We ran r²SCAN on YAsO$_2$F$_2$ [P$\bar{4}$m2] and found that its lowest photon energy hν with α ≥ 10 μm⁻¹ is 2.981 eV, its reflectance (589 nm) is 18.42 %, its RI at 589 nm is 2.504, its Im(ñ) at 589 nm is 0.000, its RI at 193 nm is 2.155 and its Im(ñ) at 193 nm is 0.855.

When SrHgF$_4$ [P4/mmm] is calculated with r²SCAN, the lowest photon energy hν with α ≥ 10 μm⁻¹ is 4.400 eV, the reflectance (589 nm) is 6.164 %, the RI at 589 nm is 1.661, the Im(ñ) at 589 nm is 0.000, the RI at 193 nm is 1.653 and the Im(ñ) at 193 nm is 0.396.

When LiSr2NSe [P4/mmm] is calculated with r²SCAN, the lowest photon energy hν with α ≥ 10 μm⁻¹ is 2.541 eV, the reflectance (589 nm) is 21.46 %, the RI at 589 nm is 2.715, the Im(ñ) at 589 nm is 0.166, the RI at 193 nm is 2.056 and the Im(ñ) at 193 nm is 1.370.

We ran HSE on LuAgF$_4$ [P4/mmm] and found that its lowest photon energy hν with α ≥ 10 μm⁻¹ is 7.552 eV, its reflectance (589 nm) is 4.288 %, its RI at 589 nm is 1.522, its Im(ñ) at 589 nm is 0.000, its RI at 193 nm is 1.668 and its Im(ñ) at 193 nm is 0.026.

We ran mBJ on K$_2$TiTeO$_6$ [Fm$\bar{3}$m] and found that its lowest photon energy hν with α ≥ 10 μm⁻¹ is 3.517 eV, its reflectance (589 nm) is 14.18 %, its RI at 589 nm is 2.208, its Im(ñ) at 589 nm is 0.000, its RI at 193 nm is 1.495 and its Im(ñ) at 193 nm is 0.716.

We ran WC on Ba$_2$MgSe$_3$ [Immm] and found that its lowest photon energy hν with α ≥ 10 μm⁻¹ is 2.577 eV, its reflectance (589 nm) is 25.97 %, its RI at 589 nm is 3.071, its Im(ñ) at 589 nm is 0.140, its RI at 193 nm is 1.851 and its Im(ñ) at 193 nm is 2.006.

We ran HSE on MgHfIrAl [F$\bar{4}$3m] and found that its lowest photon energy hν with α ≥ 10 μm⁻¹ is 2.369 eV, its reflectance (589 nm) is 41.75 %, its RI at 589 nm is 4.652, its Im(ñ) at 589 nm is 0.056, its RI at 193 nm is 1.815 and its Im(ñ) at 193 nm is 3.107.

We ran r²SCAN on CuK2RbSe2 [#139] and found that its lowest photon energy hν with α ≥ 10 μm⁻¹ is 3.424 eV, its reflectance (589 nm) is 11.69 %, its RI at 589 nm is 2.039, its Im(ñ) at 589 nm is 0.011, its RI at 193 nm is 1.564 and its Im(ñ) at 193 nm is 1.004.

When LaSeCl [F-43m] is calculated with r²SCAN, the lowest photon energy hν with α ≥ 10 μm⁻¹ is 3.667 eV, the reflectance (589 nm) is 18.15 %, the RI at 589 nm is 2.484, the Im(ñ) at 589 nm is 0.000, the RI at 193 nm is 1.686 and the Im(ñ) at 193 nm is 1.704.

We ran r²SCAN on BaSn2S3 [I4/mmm] and found that its lowest photon energy hν with α ≥ 10 μm⁻¹ is 1.501 eV, its reflectance (589 nm) is 40.90 %, its RI at 589 nm is 3.805, its Im(ñ) at 589 nm is 1.633, its RI at 193 nm is 1.776 and its Im(ñ) at 193 nm is 1.480.

We ran mBJ on CaBiO$_2$I [I4mm] (on the lattice of PbBiO2I) and found that its lowest photon energy hν with α ≥ 10 μm⁻¹ is 3.591 eV, its reflectance (589 nm) is 14.46 %, its RI at 589 nm is 2.227, its Im(ñ) at 589 nm is 0.000, its RI at 193 nm is 2.362 and its Im(ñ) at 193 nm is 1.395.

We ran mTASK on LiO [P4$_2$/mnm] and found that its lowest photon energy hν with α ≥ 10 μm⁻¹ is 10.15 eV, its reflectance (589 nm) is 3.121 %, its RI at 589 nm is 1.429, its Im(ñ) at 589 nm is 0.000, its RI at 193 nm is 1.529 and its Im(ñ) at 193 nm is 0.084.